First-principles data

Si_2O≡Si• defect near the interface of the La-doped HfO2/SiO2/Si(001) stack, 0.5 Å into the Si from interface 1, the upper (001) face of Si against SiO2, total charge 0, reaction: Si• + H2 → Si-H + H by r²SCAN+rVV10 (remark: one path at one site in one model; the released atom ends up bonded, not free; may include a change elsewhere in the stack; the same calculation in HSE06 missed its lab check) → energy barrier from the initial state to the transition state 0.94 eV
C dangling bond back-bonded to three Si atoms near the interface of SiO2 on the polar (0001) and (000-1) faces of 4H-SiC, 0.8 Å into the 4H-SiC from interface 2, the C face, (000-1), of 4H-SiC against SiO2, total charge 0, reaction: C• + H2 → C-H + H by HISS (remark: one path at one site in one model; the same calculation in HSE06 missed its lab check) → energy barrier from the initial state to the transition state 0.25 eV
Si dangling bond backed by two O and one Si near the SiO2/Si(001) interface (model 2), 0.9 Å into the amorphous SiO2 from interface 1, total charge +1, reaction: Si-H + H on an anion → bare Si + H2 by r2SCAN (remark: one path at one site in one model; the bonds that change differ from those named; the reactants have a lower arrangement; the same calculation in HSE06 missed its lab check) → energy barrier from the initial state to the transition state 0.26 eV
SiO2 on fully strained Si0.75Ge0.25(001) (a_∥ = a_Si), Si dangling bond (backed by two Si and one Ge, a centre of the Pb family) near the interface, 0.9 Å into the Si0.75Ge0.25 from interface 1, total charge 0, reaction: Si• + H2 → Si-H + H by HSE06 (remark: one path at one site in one model; the released atom ends up bonded, not free; this method missed its lab check) → energy barrier from the initial state to the transition state 1.12 eV